DFT results

DFT (PBEsol) predicts that Ca3Zn2Ge4 (C2/m) has a volume of 21 Å³/atom. HSE06 hybrid DFT gives the (010) surface of Mg2ZnO3 (Ama2) (11.9 Å film) a calculated smallest direct gap of 3.744 eV. r2SCAN+SOC predicts that a boron substitutional on carbon (site 4 of 6) in Ta4NbV3C8 (Pmm2) (1 in 16) has a density of states within about 0.4 eV of the Fermi level of 0.398 states/eV per atom. HSE06 hybrid DFT gives Pd substituting for Ir in Mo3Ir (Pm-3n) (1 in 8) a substitution energy of 0.9 eV. r2SCAN+D3(BJ) predicts that the (110) surface of Sr3Bi2O (Cmcm) (11.3 Å film) has a work function of 2.1 eV. PET-OMat-S (machine-learned potential) predicts that a neutral vacancy on the nickel sublattice in PtPdNi4 (F-43m) (24-atom cell, from the pure elements) has a defect formation energy of 0.6 eV. MACE-MPA-0 (machine-learned potential) predicts that FeCoPt4Ni2 (I4/mmm) has an energy of formation of -0.1 eV/atom. r2SCAN+D4 gives a 2D form of BiSbTe3 (R3m) (2 layers) (remark: doubtful) an electron affinity of 4.4 eV. HSE06 hybrid DFT predicts that Au5Zn4Ge (P4/mmm) (remark: doubtful: it includes the strain energy of another functional's geometry) has an energy of formation of -0.1 eV/atom. DFT (PBEsol) gives the (110) surface of Zr3Ni2Si4 (C2/m) (10.8 Å film) a density of states within about 0.2 eV of the Fermi level of 0.413 states/eV per atom. r2SCAN+rVV10+SOC gives a germanium substitutional on gallium in ordered In0.25Ga0.75P0.25Sb0.75 (R3m) (1 in 12) (remark: doubtful: it includes the strain energy of another functional's geometry) a substitution energy of 1.3 eV. r2SCAN+D3(BJ) gives a 2D form of magnesium iodide (MgI2) (P3m1) (1 layer) an energy of formation of -1.4 eV/atom. PBEsol+DMFT predicts that a film, in (001) orientation, of TiIn (about 10 Å thick ({10-10} on the underlying hexagonal axes), with Au for the outermost In) has a calculated band gap of 0.0 eV. r2SCAN meta-GGA gives the (110) surface of Ti5Co3Al2 (P4/mmm) (8.1 Å film) (remark: doubtful) a mean distance to the nearest neighbour of 2.569 Å, a distance between the film's outermost nuclei of 6.460 Å and a shortest distance between two atoms of 2.396 Å. HSE06 hybrid DFT predicts that the (110) surface of Li2ZnSi (F-43m) (8.5 Å film) has a calculated band gap of 0.0 eV. DFT (PBEsol) predicts that TaW7 (R-3m) has a density of states within about 0.4 eV of the Fermi level of 0.381 states/eV per atom. DFT (PBEsol) predicts that the (110) surface of BeSiSb2 (I-42d) (10.2 Å film) has a calculated band gap of 0.0 eV. r2SCAN+D3(BJ)-ATM predicts that TaSn2Pt2Se10 (P-3m1) has a density of states within about 0.4 eV of the Fermi level of 0.193 states/eV per atom. HSE06 hybrid DFT gives the (001) surface of rock-salt gallium telluride (8.7 Å film) a density of states within about 0.2 eV of the Fermi level of 0.309 states/eV per atom. r2SCAN meta-GGA predicts that a cadmium substitutional on manganese (next to 4 Co and 4 Mn) in Mn2CoAl (F-43m) (1 in 16) (remark: doubtful: the run may have ended in a false, metastable or unconverged electronic or spin state) has a net spin moment of the cell of 59 μB and a largest spin moment on one atom of 3.616 μB. r2SCAN+rVV10 predicts that the (001) surface of Na4UO5 (I4/m) (6.9 Å film) has an ionization energy of 4.1 eV. BEEF-vdW gives a bismuth substitutional on tin (site 2 of 2) in MgSn3 (I4/mmm) (1 in 24) (remark: doubtful: it includes the strain energy of another functional's geometry) a substitution energy of 0.2 eV. HLE17 gives Mg12PSe11 (R3m) a largest spin moment on one atom of 0.363 μB. r2SCAN+rVV10 predicts that VSnSe4 (P2/m) has a net moment of 0.2 μB/atom.